DFT results

We ran r²SCAN on the (110) surface of CHf2N4Ti3 (space group I4mm, #107) (6.5 Å slab) and found that its work function φ is 2.60 eV.

We ran DFT-LDA on an Al_Ge^× center in Al4Ge2RhY (space group R-3m, #166) (32-atom host supercell) and found that its electronic DOS in a window of about ±0.4 eV centered on the Fermi energy is 0.303 states/eV per atom.

When the (110) surface of MgRhPdZn (space group F-43m) (4.3 Å film) is calculated with r2SCAN+SOC, the work function φ is 4.25 eV.

When Mg4IrPtAl2 (space group P-6m2) is calculated with GGA-PBEsol, the ΔH_f is -0.59 eV/atom.

We ran LDA+U on YMn3Al4O12 (space group Im-3) (remark: not the ground state) and found that its theoretical width of the largest electronic gap close to E_F is 2.535 eV and its theoretical electronic gap between occupied and empty levels is 2.535 eV.

We ran SevenNet-0 (machine-learned potential) on a F_i^× center in CdHgS3Zn (space group P3m1, #156) (pure-element reservoirs, 24-atom supercell) and found that its ΔE_f is -1.67 eV.

When the (11-20) surface of CHfSbZr (space group P-3m1, #164) (5.1 Å slab) is calculated with HSE12s (remark: doubtful: it includes the strain energy of another functional's geometry), the specific surface energy is 1.87 J/m^2.

When a W_Hf center in Ca2HfIr3 (space group P6_3/mmc, #194) (x_W = 16.7%) is calculated with r2SCAN-L, the electronic DOS in a window of about ±0.4 eV centered on the Fermi energy is 0.632 states/eV per atom.

We ran GGA-PBEsol on Cs3RbS8Sc4 (space group R3m, #160) and found that its bulk elastic modulus is 50 GPa.

When the (11-20) surface of CsScCdBr6 (space group P312) (7.0 Å film) is calculated with HSE, the theoretical lowest direct band-gap energy E_dir is 4.576 eV.

When Bi4O3Sr10 (space group I4/mmm, #139) is calculated with HSE, the electronic DOS in a window of about ±0.4 eV centered on the Fermi energy is 0.363 states/eV per atom.

We ran r2SCAN+rVV10+SOC on a neutral Ba interstitial in Ba2TiNbO6 (space group Fm-3m) (30-atom cell) and found that its electronic DOS in a window of about ±0.4 eV centered on the Fermi energy is 0.240 states/eV per atom.

When the (100) surface of Cu2Zn3 (space group Fdd2, #43) (8.7 Å slab) is calculated with vdW-DF-cx (remark: doubtful: it includes the strain energy of another functional's geometry), the specific surface energy is 1.23 J/m^2.

When the (100) surface of CoGe2IrLa (space group I-4m2, #119) (4.1 Å slab) is calculated with GGA-PBEsol, the electronic DOS in a window of about ±0.2 eV centered on the Fermi energy is 0.779 states/eV per atom.

When Ba3Ag3AlCd2Ge6 (space group F222) is calculated with r²SCAN, the ΔH_f is -0.41 eV/atom.

When ClFHfO6P2 (space group P3m1, #156) is calculated with DFT-LDA (remark: doubtful), the direction-averaged hole mass m_h (harmonic mean) is 2.515 mₑ.